Calculated properties

formula; system; theory; remark; result
α-cristobalite SiO2(101) with a single-silanol density of 4.9 nm⁻²; "band of the bend of CH bonded to two C and Hf (mixed with the C-C stretch of CH bonded to two C and Hf; the 3rd highest in wavenumber of 6 such; 2 modes per cell) at the reacting site after the step O-Hf(C5H5)(NMe2)2* → O-HfH(C5H5)(NMe2)* + MeN=CH2 (earlier: HfCp(NMe2)3 binds at O-H and loses NMe2 as HNMe2), 1.6 nm² cell"; r2SCAN+rVV10; "not checked against measurements; the product may have lower forms"; infrared intensity (per cell, field normal to the surface) 4.9 km/mol
clean Si(111)-2×2 with adatoms; band of the bend of SiH bonded to four Si (2 modes per cell) at the reacting site after the step Si2H6(g) → Si2H5* + H* (at an adatom and the nearest rest atom (bare Si and bare Si)), 1.5 nm² cell; DFT-PBEsol; "not checked against measurements; the product may have lower forms; rough, from few k-points"; infrared intensity (per cell, summed over both in-plane directions) 650 km/mol
clean β-Si3N4(0001) slab; band of the wag of CH2 bonded to C and N (2 modes per cell) at the reacting site after the step Hf(NEtMe)4 → Hf(NEtMe)3* + NEtMe*, 1.5 nm² cell; rev-vdW-DF2; "not checked against measurements; the product may have lower forms"; infrared intensity (per cell, field normal to the surface) 5.6 km/mol
hydroxylated bixbyite In2O3(111), with 3.4 bridging OH per nm²; band of the antisymmetric deformation of CH3 bonded to Si (6 modes per cell) at the reacting site after the step O-H* + SiMe3(NMe2) → O-SiMe3* + HNMe2, 1.8 nm² cell; DFT-PBEsol; "not checked against measurements; the product may have lower forms"; infrared intensity (per cell, field normal to the surface) 9.3 km/mol
H-covered Ge(111); band of the Ge-H stretch of GeH bonded to three Ge (one mode per cell) at the reacting site before the step GeH3(g) + H* → GeH4(g) (at a surface Ge atom), 1.2 nm² cell; r2SCAN+rVV10; "not checked against measurements; this method's intensities are noisy on Si and Ge, and weak ones by twofold or more"; infrared intensity (per cell, field normal to the surface) 27 km/mol
AlN(10-10) with all Al on-top sites singly occupied by NH2 and all N on-top sites by H; "band of the Mo-N stretch of NH bonded to Al and Mo (mixed with the Al-N stretch of NH bonded to Al and Mo; bend of NH bonded to Al and Mo; one mode per cell) at the reacting site after the step N-H* + MoO2Cl2 → N-MoO2Cl* + HCl, 0.9 nm² cell"; DFT-PBEsol; "not checked against measurements; the product may have lower forms; rough, from few k-points"; infrared intensity (per cell, summed over both in-plane directions) 190 km/mol
hydroxylated α-Al2O3(0001) (15.3 bridging OH/nm²); "band of the antisymmetric deformation of CH3 bonded to C (mixed with the antisymmetric deformation of CH3 bonded to O; 4 modes per cell) at the reacting site after the step O-H* + Hf(MeCp)2Me(OMe) → O-Hf(MeCp)2(OMe)* + CH4, 1.4 nm² cell"; DFT-PBEsol; "not checked against measurements; the product may have lower forms; rough, from few k-points"; infrared intensity (per cell, summed over both in-plane directions) 24 km/mol
hydroxylated β-Ga2O3(010), with 5.8 terminal OH and 5.8 bridging OH per nm²; "band of the Ga-O stretch of OH bonded to Ga (the 3rd highest in wavenumber of 3 such; 2 modes per cell), 1.4 nm² cell"; DFT-PBEsol; not checked against measurements; infrared intensity (per cell, field normal to the surface) 6.2 km/mol